Simulation summary

HSE06 predicts that F6 Sr1 Te1 in C2/m has a bulk elastic modulus of 27 GPa.
r2SCAN predicts that O6 Sn1 Te1 Zn1 in P312 (remark: doubtful: two programs disagree under PBEsol) has a ne − no of -0.152.
HSE06+BSE predicts that Be1 Mg3 O4 in I-42m has a lowest direct exciton binding energy of 0.685 eV, an energy of the first bright exciton of 4.949 eV and a real part of the complex refractive index at 589 nm with excitonic effects of 1.782.
SevenNet-l3i5 (machine-learned potential) gives Nb1 Ta1 V1 in Imma a lowest Γ-point phonon frequency excluding acoustic modes (imaginary reported as negative) of 74.34 1/cm.
PET-OMat-S (machine-learned potential) predicts that Mo1 V1 Zr1 in Imma has an enthalpy of formation of -0.12 eV per atom.
HSE06 predicts that Ge1 Mg2 Sb4 Si1 in I-4 has a V/N of 30.7 Å³/atom.
PBEsol gives Cu4 K4 S3 Se1 in Imm2 (under biaxial strain of -2.4% in the (010) plane) a lowest Γ-point phonon frequency excluding acoustic modes (imaginary reported as negative) of 58.66 1/cm.
PET-OMAD-S (machine-learned potential) gives In4 P3 Sb1 in Pm-3m a Hill-averaged shear modulus GH of 29.62 GPa, a Hill-averaged Young's modulus of 78.14 GPa, a c11 of 159.1 GPa, a c12 of 28.35 GPa, a c44 of 16.31 GPa and a Poisson's ratio from the Hill-averaged bulk and shear moduli of 0.319.
PET-OMat-S (machine-learned potential) predicts that Co2 Mg1 Nb1 in P4/mmm has a lowest Γ-point phonon frequency excluding acoustic modes (imaginary reported as negative) of 157.1 1/cm.
r2SCAN gives Ni1 S2 in Pa-3 (fixed AgS2 cell) a total magnetic moment per atom of 0.67 μB per atom.
r2SCAN gives Mg4 Se2 Sn1 Te3 in R3m (under biaxial strain of -2% in the (0001) plane) a calculated energy gap of 0.30 eV.
TM predicts that B1 TiC (+1% strain applied along the [111] axis) has a calculated energy gap of 0.00 eV.
r2SCAN gives In3Al2N4Sb in Imm2 a calculated energy gap of 0.00 eV.
LDA gives Al1 K1 O2 in P63/mmc a lowest Γ-point phonon frequency excluding acoustic modes (imaginary reported as negative) of 99.98 1/cm, a direction-averaged optical dielectric constant of 3.280, a n_avg (long-wavelength limit, mean over directions) of 1.811 and a ne − no of 0.028. In experiments on Al1 K1 O2 (cubic, Fd-3m), the refractive index is 1.603 (single crystal, at 589 nm).
PBEsol predicts that Cd4 S3 Te1 in Cm (-1.5% strain applied along the [100] axis) has a lowest Γ-point phonon frequency excluding acoustic modes (imaginary reported as negative) of 28.76 1/cm.
PET-MAD-S 1.6 (machine-learned potential) gives Al4GaN5 in R-3m a lowest Γ-point phonon frequency excluding acoustic modes (imaginary reported as negative) of 131.2 1/cm, a Tr(κL)/3 at 300 K of 17.46 W/mK, a κ_lat ⊥ c at 300 K of 19.60 W/mK, a c-axis lattice thermal conductivity at 300 K of 13.20 W/mK and a direction-averaged lattice contribution to the thermal conductivity at 300 K with every element isotopically pure of 17.53 W/mK.
HSE06 gives NiSn4 in Fmmm an enthalpy of formation of -0.04 eV per atom.
PET-OMAD-S (machine-learned potential) predicts that Pt1 W1 in P4/nmm (remark: without LO-TO splitting) has an ω_max(Γ) of 205 1/cm.
HSE06 predicts that Ra1 S1 in P63/mmc has a calculated energy gap of 3.03 eV.
PBEsol gives Cu1 Mg4 Zn1 in I422 a resistivity ρ at 300 K of 5.2 μΩ-cm.
LDA predicts that Hg2 O2 Pb1 S2 Sr1 in P3m1 has a calculated energy gap of 0.99 eV.
HSE06 gives Ca3 O12 Pb2 Sn2 Sr1 in P1 an enthalpy of formation of -2.00 eV per atom.
PBEsol predicts that Sc3In3GaN7 in R3m (-1% biaxial strain in the (0001) plane) (remark: doubtful) has a static dielectric constant κ of 46.1.
HSE06 gives Mo1 N1 Nb1 in P4/nmm a bulk elastic modulus of 322 GPa.
vdW-DF3-opt1 predicts that O2 Pb1 Sr1 in P4mm has a V/N of 17.5 Å³/atom.
r²SCAN+D3(BJ)-ATM gives Ag1 In2 Li1 S4 in I-4 (remark: without LO-TO splitting) an ω_max(Γ) of 365 1/cm.
HSE06 gives InGa4N4Sb in R3m (remark: doubtful: it includes the strain energy of another functional's geometry) an enthalpy of formation of -0.34 eV per atom.
r2SCAN predicts that Ir2Si3 in P-3m1 has a DOS within ~0.2 eV of EF of 0.203 states/eV per atom, a polarization-averaged intraband plasma energy of 4.698 eV, an intraband plasma energy for polarisation parallel to the basal plane of 5.277 eV, a ħω_p,c of 3.246 eV, a direction-averaged ρλ of 19.53 10⁻¹⁶ Ω m² and a resistivity–mean free path product in the basal plane of 16.07 10⁻¹⁶ Ω m².
r2SCAN gives AlB2-type MgB2 (+3% uniaxial deformation along [11-20], cell otherwise fixed) a DOS within ~0.2 eV of EF of 0.224 states/eV per atom, a Fermi-surface average of vF of 8.617 10⁵ m/s, an E(ε) − E(0) of 11.70 meV atom⁻¹ and a uniaxial tensile stress (negative in compression) of 12.54 GPa.
TM gives Cd4 S3 Se2 Zn1 in R3m a hole conductivity effective mass (directional harmonic mean) of 0.363 m_e.
HSE06 gives Lu2CuO4 in Cmce a calculated energy gap of 0.00 eV.
SevenNet-l3i5 (machine-learned potential) predicts that In1 O2 S1 Ti4 in P-6m2 (remark: without LO-TO splitting) has an ω_max(Γ) of 516 1/cm.